lanthanum copper oxytelluride (P4/nmm, tetragonal), p-type conduction by HSE06 + spin-orbit coupling -> S at carrier concentration 1e+18 cm⁻³ and T = 300 K 423 μV/K, S at carrier concentration 1e+19 cm⁻³ and T = 300 K 234 μV/K, S at carrier concentration 1e+20 cm⁻³ and T = 300 K 95 μV/K, S at carrier concentration 1e+21 cm⁻³ and T = 300 K 34 μV/K
defect chalcopyrite cadmium aluminum selenide (I-4, tetragonal), T/K = 600 by r2SCAN+rVV10 -> phonon thermal conductivity (κph) 2.2 W/m·K, lattice thermal conductivity without isotope scattering 2.2 W/m·K, lattice thermal conductivity at a crystallite size of 100 nm 1.4 W/m·K, lattice component of thermal diffusivity 1.4 mm²/s, volumetric heat capacity at constant volume 1.58 MJ/(m³ K), mode-heat-capacity-weighted average anharmonic linewidth as a percentage of frequency 2.4